Computed values

formula, space group, case, method, remark, result
In5AlN4P2, P3m1, -, LDA, doubtful: it includes the strain energy of another functional's geometry, formation energy -0.21 eV/atom
P2S3, "Pmn21, orthorhombic", "two-dimensional (2D) nanosheet, 2-layer stack", HSE06+D3, -, mean distance to the nearest neighbour 2.112 Å; height between the outermost atoms 7.742 Å; mean spacing of the layers 5.343 Å